We ran PBEsol on C₂Ti₃V (R3̄m, rhombohedral) (constrained to the Ti₃TaC₂ lattice) and found that its mean nearest-neighbour distance is 2.064 Å and its average nearest-neighbor distance at the 3-coordinate V site is 2.021 Å. We ran PBEsol on AsB₂P (I4̄2d, tetragonal) (+1.6% equibiaxial strain in (100), other strain components zero) and found that its mean nearest-neighbour distance is 2.008 Å, its shortest As–neighbor distance in the first coordination shell is 2.088 Å and its distance from As to its farthest first-shell neighbor is 2.089 Å. We ran r2SCAN on D022-GaMn₃ (I4/mmm, tetragonal) ([001] axis strained by +2%, remaining dimensions unchanged) and found that its mean nearest-neighbour distance is 2.668 Å, its shortest Ga–neighbor distance in the first coordination shell is 2.668 Å and its distance from Ga to its farthest first-shell neighbor is 2.699 Å. We ran r2SCAN on tetragonal scheelite BVO (I4₁/a, tetragonal) (+2% equibiaxial strain in (001), other strain components zero) and found that its mean nearest-neighbour distance is 1.858 Å, its shortest O–neighbor distance in the first coordination shell is 1.732 Å and its distance from O to its farthest first-shell neighbor is 1.732 Å. When CrB-type scandium monosilicide ([010] axis strained by -3%, remaining dimensions unchanged) is calculated with r2SCAN, the mean nearest-neighbour distance is 2.549 Å, the shortest Sc–neighbor distance in the first coordination shell is 2.693 Å and the distance from Sc to its farthest first-shell neighbor is 2.902 Å. We ran r2SCAN on Cl₆CsSnY (P312, trigonal) (-2.25% equibiaxial strain in (0001), other strain components zero) and found that its mean nearest-neighbour distance is 2.745 Å, its shortest Cl–neighbor distance in the first coordination shell is 2.637 Å and its distance from Cl to its farthest first-shell neighbor is 2.816 Å. When Cu₂STe₂Ti (C2/m, monoclinic) (constrained to the Cu₂ZrSTe₂ lattice) is calculated with r2SCAN, the mean nearest-neighbour distance is 2.465 Å and the average nearest-neighbor distance at the 9-coordinate Ti site is 2.848 Å. When AgAu₂Ga₂Sc (P3̄m1, trigonal) (constrained to the YAu₂AgGa₂ lattice) is calculated with r2SCAN, the mean nearest-neighbour distance is 2.725 Å and the average nearest-neighbor distance at the 14-coordinate Sc site is 3.088 Å.